1. amorphous InGaZnO4 of low density (5.24 g/cm³), Zn atom (bonded to 4 O; 3.34 Å from the defect) at an O vacancy holding one H (charge +1; as H on metal; the missing O was bonded to 2 Ga and 1 Zn; nearest metals Ga at 1.7 Å, Zn at 1.8 Å, Ga at 2.8 Å, Zn at 3.4 Å and Ga at 3.7 Å): HSE06 on r²SCAN geometries (remark: such values missed their lab check; a learned potential made the glass; the structure isn't a minimum in HSE06; includes a lasting rearrangement of the glass) quadrupole coupling C_Q of ⁶⁷Zn 30.3 MHz